1. Hf2S (space group P63/mmc), (0001) surface: r2SCAN+rVV10 surface energy 1.74 J/m2
2. orthorhombic RuBe4 (space group Cmcm, orthorhombic), (130)-oriented surface: DFT (PBEsol) surface energy 2.40 J/m2
3. cubic SrLa2O4 (space group Fd-3m, cubic), (100)-oriented surface: DFT (r2SCAN) (remark: may be polar) surface energy 1.12 J/m2
4. orthorhombic MgF2 (space group Pbcn, orthorhombic), (021)-oriented surface: DFT (r2SCAN) surface energy 0.88 J/m2
5. tetragonal In4Sb3Se (space group I4/mmm, tetragonal), (100)-oriented surface: r2SCAN+rVV10 surface energy 0.48 J/m2
6. monoclinic NaCa2OsO6 (space group P21, monoclinic), (10-1)-oriented surface: DFT (r2SCAN) surface energy 0.91 J/m2
7. monoclinic AgCdGaTe3 (space group Cm, monoclinic), (100)-oriented surface: r2SCAN+rVV10 (remark: may be polar) surface energy 0.43 J/m2
8. sulvanite-type Cu3VTe4, (100)-oriented surface: r2SCAN+rVV10 surface energy 0.58 J/m2
9. tetragonal Cu2HgSiS4 (space group I-42m, tetragonal), (001)-oriented surface: DFT (r2SCAN) surface energy 0.37 J/m2
10. rhombohedral La2SeF4 (space group R-3m, rhombohedral), (0001)-oriented surface: DFT (r2SCAN) surface energy 0.69 J/m2
11. Mg2Sn2As3P (space group C2), (11-1) surface: r2SCAN+rVV10 surface energy 0.80 J/m2
12. chalcopyrite CuAlS2 (space group I-42d), (211) surface: DFT (r2SCAN) surface energy 0.75 J/m2
13. perovskite GdTiO3, (001)-oriented surface: r2SCAN+rVV10 surface energy 1.61 J/m2
14. Li2PtIn (space group F-43m), (111) surface: DFT (PBEsol) surface energy 0.87 J/m2
15. tetragonal Zr2N (space group P42/mnm, tetragonal), (110)-oriented surface: DFT (r2SCAN) surface energy 2.17 J/m2
16. wurtz-stannite Cu2CdSiSe4, (110)-oriented surface: r2SCAN+rVV10 surface energy 0.38 J/m2
17. monoclinic Ho2Re2C3 (space group C2/m, monoclinic), (001)-oriented surface: DFT (PBEsol) surface energy 2.04 J/m2
18. CdZn4S5 (space group R3m), (11-20) surface: r2SCAN+rVV10 surface energy 0.61 J/m2
19. orthorhombic NaBi3O4Cl2 (space group Amm2, orthorhombic), (001)-oriented surface: r2SCAN+rVV10 surface energy 0.48 J/m2
20. monoclinic MgInF5 (space group C2/c, monoclinic), (10-2)-oriented surface: DFT (r2SCAN) surface energy 0.22 J/m2
21. monoclinic TaVC (space group P2/m, monoclinic), (101)-oriented surface: r2SCAN+rVV10 surface energy 3.32 J/m2
22. hexagonal Ta3N (space group P6322, hexagonal), (20-21)-oriented surface: DFT (r2SCAN) surface energy 2.73 J/m2
23. tetragonal MgZnS2 (space group P-4m2, tetragonal), (001)-oriented surface: r2SCAN+rVV10 surface energy 0.85 J/m2
24. NiAs-type TiSb, (10-10)-oriented surface: r2SCAN+rVV10 surface energy 1.32 J/m2